Simulation summary

- amorphous InGaZnO4 surface at a coverage of 6.9 OH per nm², surface Ga atom (bonded to 4 O; 1.6 Å below the adsorbate-free surface's top heavy atom) beside the adsorbed product of the step O-ZnEt* + H2O → O-Zn(OH)* + C2H6 (earlier: ZnEt2 binds at O-H and loses Et as C2H6), coverage 0.86 per nm²: HSE06 ΔSCF on r²SCAN+rVV10 geometries (remark: its lab check passed, but had no case like this; one small patch, and a learned potential made the glass; the surface is metastable, as it has a lower form; its calibration, in a metal, may not carry over; the product may have lower forms) core-level Ga 2p3/2 binding energy (from the vacuum level of the adsorbate-free surface, calibrated to one measured line) 1122.39 eV